First-principles data

Within harmonic transition-state theory on optB88-vdW//rev-vdW-DF2, the reaction Al(C2H5)2(Cp)* → Al(C2H5)2* + (Cp)* on Al/Cu-terminated η2-CuAl(001) (axes b < c < a) (remark: the same calculation in rev-vdW-DF2 missed its lab check on barriers; an adsorbate's ring lies on the surface, and has nearly left its metal) is found to have a 200 °C forward rate constant, log10(k/s⁻¹) of 9.8, a 300 °C forward rate constant, log10(k/s⁻¹) of 10.4 and a 400 °C forward rate constant, log10(k/s⁻¹) of 10.9. Within r²SCAN+rVV10, a single Rh adatom at an A step (with a square microfacet) of Al(111) (remark: this method missed its lab check on metal adatoms; one such structure, met by chance) is found to have an adsorption energy from the free atom, once it has entered or rearranged the surface of -7.361 eV. Within r²SCAN+rVV10 + harmonic transition-state theory on rescaled r²SCAN geometries and vibrations, diffusion of interstitial N in Re [#194] (along [001], the fastest diffusion direction, p(NH3) = p(H2) = 1 bar, assuming a dilute solution and no compound formation) (remark: the same calculation in r2SCAN missed its lab check on diffusivities) is found to have a log10 permeability in atoms/(m·s) at 100 °C of -12.7, a log10 permeability in atoms/(m·s) at 400 °C of 4.0 and a log10 permeability in atoms/(m·s) at 800 °C of 12.0. Within harmonic transition-state theory on optB88-vdW//rev-vdW-DF2, (CH3)3CNH2(a) → CH3C(CH2)(CH3)NH2(a) + H(a) on the Rh(111) surface with a preadsorbed fluorine density of 9.9 atoms/nm² (periodic surface cell of 1.01 square nanometres) (remark: the same calculation in rev-vdW-DF2 missed its lab check on clean surfaces' barriers; may be too fast, as any rise to the separated fragments isn't counted) is found to have a 200 °C forward rate constant, log10(k/s⁻¹) of 6.7, a 300 °C forward rate constant, log10(k/s⁻¹) of 7.7 and a 400 °C forward rate constant, log10(k/s⁻¹) of 8.5. The band of the antisymmetric C-H stretch of CH3 bonded to Ga (2 modes per cell) at the reacting site before the step AlMe2* → AlMe* + Me* (earlier: AlMe3 monomer dissociates at its bond to Me) on bare amorphous InGaZnO4 (1.2 nm² cell) was studied in PBEsol (remark: not checked against measurements; one small patch, and a learned potential made the glass; rough, from few k-points), where its integrated IR absorption intensity per cell, summed over both in-plane polarisations equals 8.2 km/mol. Substitutional Co on the Au site at the maximum of the generalized stacking fault energy (GSFE) curve for 1/6[11-2] slip on the (111) plane in Au [#225] was studied in r²SCAN, where its μ(Co) at the nearest site to the fault plane equals 2.06 Bohr magnetons and its μ(Co) far from the fault equals 2.06 Bohr magnetons. Cr migration by the interstitial mechanism in Ta [Im-3m] was studied in PBEsol on r²SCAN geometries (remark: not checked against measurements), where its highest saddle-point energy along the Cr diffusion path relative to bulk Cr equals 4.07 eV. Within r²SCAN + T-matrix and Boltzmann transport, Ag on Al's site in wurtzite AlN [P63mc] (charge +1, 3 unpaired electrons, no free-carrier scattering, 1e20 defects/cm³) (remark: this method missed its lab check on dopants that give free carriers; leaves out scattering by the defect's spin or reorientation) is found to have an average phonon-defect scattering rate at 2 THz due to the mass difference only of 1.4 ns⁻¹, an average phonon-defect scattering rate at 3 THz due to the mass difference only of 11 ns⁻¹, an average phonon-defect scattering rate at 4 THz due to the mass difference only of 90 ns⁻¹, an average phonon-defect scattering rate at 6 THz due to the mass difference only of 170 ns⁻¹, an average phonon-defect scattering rate at 8 THz due to the mass difference only of 59 ns⁻¹ and an average phonon-defect scattering rate at 12 THz due to the mass difference only of 67 ns⁻¹. Within HSE06, oxygen interstitial close to the amorphous SiO2/amorphous InGaZnO4 interface (4.7 Å from interface 1 inside amorphous InGaZnO4, coordinated by 1 Ga + 1 In + 1 O in the +2 charge state and by 2 Ga + 2 In in the -2 state) (remark: one site in one model) is found to have a net spin moment of the cell at charge -1 of 1 Bohr magnetons, a length of the shortest bond formed by the O atom, with Ga, charge state -1 of 1.892 Å, an intrinsic atomic orbital (IAO) partial charge of O in charge state -1 of -0.78 e and a max. Hirshfeld spin per atom (O, q = -1) of 0.73 Bohr magnetons. Within CCSD(T)//ωB97X-D3(BJ), the gas-phase reaction BBr3 + (CH3)2NNH2 → BBr2NHN(CH3)2 + HBr is found to have an enthalpy change from reactants to products at 298 K of -72.1 kJ/mol. Within r²SCAN on HSE06 geometries, a S–Cu defect pair (S(O)–Cu(i)) in monoclinic HfO2 [#14] (charge 0, spin 1/2, on the O site with 3 Hf at a mean 2.08 Å, about C1 symmetry, nucleus: O with 4 Hf at 2.14 to 2.28 Å, 3.01 Å from the atom with the most spin) (remark: this charge is never the stable one; in a test radical the isotropic part was over 25% off the all-electron value) is found to have an isotropic hyperfine interaction with the oxygen-17 nucleus of -18.1 MHz and a ¹⁷O anisotropic HFCC A_aniso (A∥ = A_iso + 2A_aniso) of -7.25 MHz. The band of the skeletal bend at N bonded to two C and two Ru (mixed with the Hf-N stretch of N bonded to two C and Hf; motion of the slab's own bonds; the lower in wavenumber of 2 such; one mode per cell) at the reacting site after the step Hf(NMe2)4 → Hf(NMe2)3* + NMe2* on Ru(0001) covered by a quarter monolayer of hcp-hollow O in a (2×2) structure (slab model with a cell area of 1.0 nm²) was studied in rev-vdW-DF2 (remark: not checked against measurements; the product may have lower forms), where its surface-normal component of the infrared intensity per cell equals 2.6 km/mol.